Computed values

| Crystal | Space group | Method | Density [g/cm³] | Energy above competing phases [meV/atom] | Cohesive energy [eV/atom] |
|---|---|---|---|---|---|
| orthorhombic GaCsH4 | Imm2 | r2SCAN | 2.76 | 27 | 2.40 |
| rhombohedral TlScPo2 | R-3m | r2SCAN | 8.12 | -41 | 3.46 |